DFT results

Task: estimate the r2SCAN+rVV10 result for the band of the C-C stretch of CH3 bonded to C (mixed with the O-C stretch of CH2 bonded to C and O; the higher in wavenumber of 2 such; one mode per cell) at the reacting site after the step O-H* + Si(OEt)4 → O-Si(OEt)3* + EtOH on a-InGaZnO$_{4}$ (6.9 OH/nm²) (lateral cell size 1.2 nm²) (remark: one small patch, and a learned potential made the glass; the product may have lower forms).
Answer: mean length of the stretching bonds 1.515 Å, Cartesian force constant between the bond's two atoms (along the bond) 19.1 eV/Å² and share of the named motion in the band 40 %

Task: estimate the r2SCAN+rVV10//rev-vdW-DF2 result for the reaction Ti(N(CH3)2)3Cp(g) + 2 SiH4(g) → TiSi2(s) + CpH(g) + 3 CH3NCH2(g) + 5 H2(g) (remark: this method missed its lab check, putting depositions too far uphill).
Answer: electronic reaction energy 4.53 eV, reaction free energy with each gas at 1 bar (200 °C) 0.09 eV, reaction free energy with each gas at 1 bar (300 °C) -0.71 eV and reaction free energy with each gas at 1 bar (400 °C) -1.52 eV

Task: estimate the RPBE result for diffusion of Sn within the plane of the Σ3 (112)/[1$\bar{1}$0] symmetric tilt GB of FCC Rh (remark: the same calculation in r2SCAN missed its lab check).
Answer: segregation energy from its most stable site in bulk Rh (negative if bound) -0.31 eV

Q: What does r2SCAN ΔSCF give for an O atom (neighbours Ga at 1.80 Å (which has 4 O), Ga at 1.87 Å (4 O), In at 2.13 Å (6 O); 2.96 Å from the defect) at an O vacancy holding one H (charge +1; as H on metal; the missing O was bonded to 1 Ga and 3 Zn; nearest metals Zn at 1.8 Å, Zn at 1.8 Å, Zn at 2.2 Å, Ga at 2.7 Å and Zn at 3.3 Å) in amorphous In-Ga-Zn oxide (In:Ga:Zn = 1:1:2) (remark: not checked against measurements; a learned potential made the glass; without the cell's charged background, about 0.2 eV higher per unit of positive charge)?
A: The core-level O 1s binding-energy shift (relative to its element's mean in the defect-free film) is 0.88 eV.

Q: What does r2SCAN+rVV10//rev-vdW-DF2 give for atomic O adsorbed on Ru/Si-terminated CsCl-type RuSi(110) precovered with 14.4 Si per nm² (0.97 nm² cell) (remark: the same calculation in rev-vdW-DF2 missed its lab check on clean surfaces)?
A: The formation energy (against H2O(g) and H2(g)) is -1.61 eV and the change in adsorption energy from the clean surface (positive if weaker) is -1.31 eV.

Q: What does RPBE//rev-vdW-DF2 give for the surface reaction MoO(OH)Br$_{2}$* → MoOBr$_{2}$* + OH* on tetragonal MoSi$_{2}$(110) (Mo/Si termination)?
A: The activation barrier from the adsorbed reactant is 0.84 eV.

Q: What does r²SCAN give for an O atom (bonded to 4 Zn; 3.97 Å from the defect) at interstitial H (charge +1; as a hydroxyl; nearest metals Ga at 2.4 Å, Zn at 2.4 Å, Zn at 2.5 Å, Zn at 2.9 Å and Zn at 3.0 Å) in amorphous Ga-Zn mixed oxide with a molar Ga-to-Zn ratio of 1:2 (remark: not checked against measurements; a learned potential made the glass; includes a lasting rearrangement of the glass; without the cell's charged background, about 0.2 eV higher per unit of positive charge; with the core hole its sign may differ)?
A: The initial-state O 1s binding-energy shift (relative to its element's mean in the defect-free film) is 0.06 eV and the initial-state O 1s binding-energy shift (relative to the same atom without the defect) is 0.05 eV.

Task: estimate the transition-state theory with Eckart tunneling on PW6B95-D3(BJ)//ωB97X-D3(BJ) result for the gas-phase reaction MoH2Cp2 + HOSiH2OSiH2OH → MoH(OSiH2OSiH2OH)Cp2 + H2 (path: direct proton transfer from the second OH; second reactant: a molecular model of a pair of neighbouring silanols; surface modeled: silica) (remark: not checked against measurements).
Answer: log10 of the rate constant in cm³ molecule⁻¹ s⁻¹ (100 °C, high-pressure limit) -36.7, log10 of the rate constant in cm³ molecule⁻¹ s⁻¹ (200 °C, high-pressure limit) -32.4, log10 of the rate constant in cm³ molecule⁻¹ s⁻¹ (300 °C, high-pressure limit) -29.6 and log10 of the rate constant in cm³ molecule⁻¹ s⁻¹ (400 °C, high-pressure limit) -27.5

Q: What does RPBE//rev-vdW-DF2 give for CH$_{3}$* on Al-terminated Al$_{3}$Ti(110) precovered by CH$_{3}$CH(CH$_{3}$)O* at 3.6 nm⁻² (simulation cell of 1.4 nm² in the surface plane) (remark: the same calculation in rev-vdW-DF2 missed its lab check on clean surfaces)?
A: The adsorption energy (negative if bound) is -1.23 eV and the change in adsorption energy from the clean surface (positive if weaker) is 0.38 eV.

Q: What does r²SCAN give for vacancy-mediated migration of Hf in cubic Al$_{2}$Pt in Fm$\bar{3}$m, cubic (occupying the Al lattice site, associated with a missing Al atom) (remark: not checked against measurements)?
A: The solute-vacancy binding energy (positive if they attract) is 0.20 eV.

Q: What does r²SCAN give for substitutional Co (Ni site) at the (011) twin boundary of NiSi in the MnP structure (GB solute coverage = 1.51 atoms nm⁻²) (remark: not checked against measurements; the solute's site lies off the boundary plane)?
A: The segregation energy from the same sort of site in bulk NiSi (negative if bound) (most stable site) is -0.02 eV.

Task: estimate the r²SCAN result for a Zn atom (bonded to 4 O; to 5 O without the defect; 2.05 Å from the defect) at an O vacancy (charge +2; the missing O was bonded to 4 Zn; nearest metals Zn at 1.9 Å, Zn at 2.1 Å, Zn at 2.4 Å, Zn at 2.9 Å and Zn at 2.9 Å) in amorphous In-Zn mixed oxide with a molar In-to-Zn ratio of 1:3 (remark: such values missed their lab check; a learned potential made the glass).
Answer: quadrupole coupling C_Q of ⁶⁷Zn -19.9 MHz and field-gradient asymmetry η 0.75